Calculated properties

According to r²SCAN+SOC, the neutral N interstitial (Nᵢ) in MoTa (space group P4mm, tetragonal) (Ta-rich limit, 24-atom supercell) (remark: doubtful: it includes the strain energy of another functional's geometry) has an E_f of -2.04 eV.
According to r²SCAN, a neutral Sn vacancy in ScSnO2 (space group R-3m) (28-atom cell) has a mean density of states in a window of roughly ±0.4 eV centred on EF of 0.095 states/eV per atom.
According to MACE-MPA-0 (machine-learned potential), Sc4TaP4N (space group Immm) has a heat of formation of -1.29 eV per atom.
At the r²SCAN+rVV10 level, the GeTiY (1 0 0) surface (space group I4/mmm, tetragonal) (6.0 Å thin film) shows a mean density of states in a window of roughly ±0.2 eV centred on EF of 0.579 states/eV per atom, a DOS spin polarization near EF of 0.21 % and a highest spin moment of any atom of 1.589 Bohr magnetons.
At the HSE06 level, the (110) surface of MgCd2Te3 (space group Cmc21) (4.5 Å film) shows a theoretical energy gap of 3.28 eV.
At the MS0 level, S substituting for C in rock-salt TiC (space group Fm-3m) (1 in 27) (remark: doubtful: it includes the strain energy of another functional's geometry) shows an energy of substitution of -0.32 eV.
According to MVS, the Ni₈Sb (0 0 1) surface (space group I4/mmm, tetragonal) (3.6 Å thin film) has a work function Φ of 4.74 eV.
At the HSE06 level, the MgSc₄Y₅ (1 1 0) surface (space group P4/mmm, tetragonal) (9.7 Å thin film) (remark: doubtful: it includes the strain energy of another functional's geometry) shows a surface energy σ of 1.04 J m-2.
According to sX-LDA, a Fe-for-Ge substitution (Fe_Ge) in ordered Sn₀.₅Ge₀.₅O₂ (space group Cmmm, orthorhombic) (1 in every 8 substituted) (remark: doubtful) has a theoretical largest gap near EF of 1.288 eV.
At the HSE06 level, a Ni-for-Cu substitution (Ni_Cu) in CuNbRh₂ (space group P4/mmm, tetragonal) (1 in every 8 substituted) shows a mean density of states in a window of roughly ±0.4 eV centred on EF of 0.171 states/eV per atom.
At the r²SCAN level, the BaPt₃ (112̄0) surface (space group R3̄m, rhombohedral) (6.8 Å thin film) shows a work function Φ of 3.81 eV.
At the HSE12s level, a neutral vacant Ag site (Va_Ag) in Ag₂BaSrZn₂ (space group P3̄m1, trigonal) (calculated in a cell of 24 atoms) shows a mean density of states in a window of roughly ±0.4 eV centred on EF of 0.606 states/eV per atom.
At the r²SCAN level, neutral antisite Hf on the Cr sublattice (Hf_Cr) in Cr₂Hf₂N₅Zr (space group R3̄m, rhombohedral) (calculated in a cell of 40 atoms) shows an average outward displacement of the defect's nearest neighbors of 0.055 Å and a maximum change in position of a host atom of 0.086 Å.
At the rVV10 level, a sheet of W2SeTe3 (space group Cm) (4 layers) shows an energy of cleavage of 0.49 J m-2.
At the PBEsol level, Au7Ag6 (space group R-3m) shows a mean density of states in a window of roughly ±0.4 eV centred on EF of 0.269 states/eV per atom.
According to r²SCAN, an Ag-for-Mg substitution (Ag_Mg) in ordered Mg₀.₅Hg₀.₅Te (space group I4̄2d, tetragonal) (25% Ag doping) has a lattice parameter a of 6.438 Å, a lattice constant c of 13.22 Å, an average bond length at the dopant site (4 nearest neighbors) of 2.763 Å and a relative variation of the volume per atom of -1.009 %.
At the r²SCAN level, In substituting for Ge in Na2Ga2GeSe6 (space group Fdd2) (1 in 4) shows an energy of substitution of 0.27 eV.
At the PBEsol level, a Ge-for-Bi substitution (Ge_Bi) in Bi₂O₆Sr (space group P3̄1m, trigonal) (1 in every 6 substituted) shows a net μ_spin per cell of 1 Bohr magnetons and a highest spin moment of any atom of 0.143 Bohr magnetons.
At the r²SCAN level, a Cu-for-Ti substitution (Cu_Ti) in L12 Al₃Ti (space group Pm3̄m, cubic) (1 in every 8 substituted) shows a lattice parameter a of 3.952 Å, an average bond length at the dopant site (12 nearest neighbors) of 2.763 Å and a relative variation of the volume per atom of -0.338 %.
At the LDA level, Ba₃Fe₂O₉Sn (space group P3̄m1, trigonal) (remark: doubtful: it includes the strain energy of another functional's geometry) shows a heat of formation of -2.37 eV per atom.
At the r²SCAN level, a Cr-for-Mo substitution (Cr_Mo) in scheelite-type CaMoO₄ (1 in every 4 substituted) (remark: doubtful) shows an energy of substitution of 2.18 eV.
At the r²SCAN level, the Ir₅Ti₆W (0 1 0) surface (space group Cmmm, orthorhombic) (6.4 Å thin film) shows a mean nearest-neighbour (NN) spacing of 2.638 Å, a slab thickness between the outermost nuclei of 4.457 Å and a separation of the closest pair of atoms of 2.575 Å.
According to PET-MAD-S 1.6+D3(BJ) (machine-learned potential), ordered CdSe₀.₅S₀.₅ (space group P4̄m2, tetragonal) has a mean atomic volume of 26.6 Å³ per atom.
At the PBEsol level, Ag₄B₄SSe₆Te (space group P1, triclinic) shows a heat of formation of -0.06 eV per atom.
At the HSEsol level, the Bi₄SY₅ (1 1 0) surface (space group I4/m, tetragonal) (20.4 Å thin film) shows a theoretical energy gap of 0.00 eV.
At the PBEsol+DMFT level, a vanadium-for-Mo substitution in Co₂MoNi (space group I4̄m2, tetragonal) (1 in every 9 substituted) shows a largest local d moment surviving at long times in the paramagnet of 0.443 Bohr magnetons and a largest instantaneous d-shell moment m_inst of 1.867 Bohr magnetons.
According to PBEsol, the (111) surface of Co (space group Fm-3m) (18.0 Å film) has a surface energy σ of 2.48 J m-2. In the lab, Co (Fm-3m) shows a mean surface energy of 2.282 J/m² (high temperature, near melting point).
According to PBEsol, a (100) film of HfZrTa2Si2 (about 8 Å thick, with V for the outermost Ta) has a theoretical energy gap of 0.00 eV.
According to r²SCAN, Ta6NbCo6 (space group R-3m) has a theoretical energy gap of 0.00 eV.
According to PBEsol, a Ge-for-Co substitution (Ge_Co) in D019 Co₃Mo (1 in every 18 substituted) has a lattice parameter a of 5.063 Å, a lattice constant c of 4.055 Å, an average bond length at the dopant site (12 nearest neighbors) of 2.548 Å and a relative variation of the volume per atom of 1.382 %.
At the r²SCAN level, AsGa₃In₂Sb₄ (space group R3m, rhombohedral) shows a mean atomic volume of 30.0 Å³ per atom.
At the r²SCAN level, CaCu3Si4O12 (space group Im-3) shows a K0 of 277 GPa.